Calculated properties

Task: estimate the r2SCAN on HSE06 geometries result for the niobium-gallium pair (Nb_{Zr}–Ga_{Zr}) in monoclinic zirconium dioxide [P2_1/c] (charge +1, spin 1/2, about C1 symmetry, nucleus: O with 1 Ga at 1.91 Å and 2 Zr at 2.04 to 2.15 Å, 2.74 Å from the atom with the most spin) (remark: a lower, rearranged state exists; in a test radical the isotropic part was over 25% off the all-electron value).
Answer: ¹⁷O A_iso -6.25 MHz and A_dip(¹⁷O) (A∥ = A_iso + 2A_dip) -6.38 MHz